{"formula": "Zr2SeS2", "sg": "Fddd", "case": "(013) surface", "xc": "r2SCAN", "surface energy [J/m^2]": 0.59}
{"formula": "Al7 In24 P32 Sb1", "sg": "No. 215", "xc": "r²SCANh", "E_f [eV per atom]": -0.43}
{"formula": "O2 Sc5", "sg": "No. 12", "xc": "r²SCAN+rVV10", "mass per unit volume [g/cm³]": 3.61, "E_compound − E_competing phases [meV per atom]": 59, "cohesive energy [eV per atom]": 5.64, "density of states at the Fermi level [per eV per atom]": 0.59}
{"formula": "Nb3Ge", "sg": "P42/n", "xc": "r2SCAN", "G [GPa]": 69, "modulus of elasticity [GPa]": 184}
{"formula": "DyNbO4", "sg": "I41/a", "case": "interstitial Cl", "xc": "r²SCAN, against HSE06's band edges", "remark": "4f levels left out", "donor energy level below the bottom of the conduction band [eV]": 3.53, "acceptor ionization energy [eV]": 1.93, "deepest defect transition level, from the nearer of the VBM and CBM [eV]": 1.93}
{"formula": "C3 Ti5 Zr1", "sg": "No. 12", "case": "Cd at infinite dilution", "xc": "r2SCAN", "Cd solution enthalpy [eV]": 2.77, "Cd solution enthalpy at saturation [eV]": 3.15, "V(cell with one Cd solute) − V(pristine cell) [Å³]": 4.0}
{"formula": "N6 Sc8 Si2 Zr1", "sg": "No. 148", "xc": "r2SCAN", "E_f [eV per atom]": -1.63}
{"formula": "TlHfF5", "sg": "P21/c", "xc": "G₀W₀@r²SCAN, before the exciton", "one-shot GW bandgap before subtracting the exciton binding energy [eV]": 7.76}
{"formula": "K1 Mo2 O8 Pr1", "sg": "No. 15", "xc": "r2SCAN", "V/N [Å3/atom]": 14.3}
{"formula": "Cd4 Mg11 Sn1 Te16", "sg": "No. 121", "xc": "HSEsol", "calculated bandgap [eV]": 1.51}
{"formula": "Hg1 Mg1 Te2", "sg": "No. 160", "xc": "r2SCAN", "high-frequency dielectric constant ε∞ (r2SCAN)": 8.44}
{"formula": "La5RuTe4", "sg": "I4/m", "case": "(310) surface", "xc": "r2SCAN", "work function φ [eV]": 2.81}